Simulation summary

PdNi2Al3 (101) (P4/mmm, tetragonal), 13.8 Å thick by r2SCAN-L → work function φ 4.37 eV
Mg5LaY2 (100) (I4/mmm, tetragonal), 5.3 Å thick by PBEsol → work function φ 3.41 eV
PtTa2S6 (C2/m, monoclinic), two-dimensional structure, 1-layer by SCAN+rVV10 → work function φ 5.67 eV
RuAsSe (001) (P2_1, monoclinic), 8.5 Å thick by HSE06 → work function φ 4.98 eV